ilmenite-type zinc metastannate [R-3], indium substituting for zinc, 25% In / DFT (PBEsol) / lattice parameter along the a axis 5.394 Å / c 14.26 Å / mean distance between the dopant and its 6 nearest neighbours 2.216 Å / volume change per atom 4.558 %
AlBN2 [R3m] / MACE-MPA-0 (machine-learned potential) / ΔHf -0.98 eV atom⁻¹
Fe4CrTi3S8 [P-3m1] / SevenNet-l3i5 (machine-learned potential) (remark: doubtful: it relaxed to a cell whose proportions differ from the given one's by over 8%) / ΔHf -0.73 eV atom⁻¹
Hf2N2Se [P-3m1], (10-11) surface, 8.4 Å film / DFT (PBEsol) / surface energy 2.17 J/m^2
diniobium carbide [P-3m1], (11-20) surface, 6.3 Å film / DFT-LDA (remark: doubtful: it includes the strain energy of another functional's geometry) / surface energy 3.58 J/m^2
CaFCl, sheet / DFT (PBE) (remark: doubtful) / electron affinity (EA) 2.66 eV
HgSbSeS2, sheet / GLLB-SC / directionally averaged hole effective mass (harmonic mean) 0.574 m_0
B20 cobalt monosilicide, neutral cobalt-site vacancy, 32-atom cell, Co-rich / PET-OMat-S (machine-learned potential) / formation enthalpy 1.51 eV
silver indium telluride [I-42d] / r2SCAN meta-GGA / B0 42 GPa; vs observed: bulk modulus 29.6 GPa (chalcopyrite)
WO2F2 [Pmc21], sheet, 2 layers / DFT (PBE) / calculated Eg^dir 3.007 eV
Co5Ru [P2/m], (001) surface, 6.2 Å film / PET-OMat-S (machine-learned potential) / surface energy 2.20 J/m^2
B4N2PAs [P3m1], (11-20) surface, 4.4 Å film / r2SCAN meta-GGA / WF 5.24 eV